Calculated properties

* NaBO2 (R-3c): hybrid DFT (HSE06) theoretical lowest direct bandgap 6.04 eV, theoretical E_g^SOC 6.04 eV
* TaNi2Au (I-4m2): DFT (r2SCAN) theoretical E_g^SOC 0.00 eV
* Cs2SrU3S8 (R3m): r2SCAN+rVV10 electron DOS effective mass 4.7 m0, effective DOS N_c (T = 300 K) 2.6e+20 per cm³, E(next same-spin CB) − E(lowest CB) 0.03 eV, separation between the spin-up and spin-down conduction band minima 1.05 eV, m_h* 7.0 m0, hole density-of-states effective mass 5.8 m0
* CaAgAu (C2/m): DFT (r2SCAN) bulk modulus B_0 66 GPa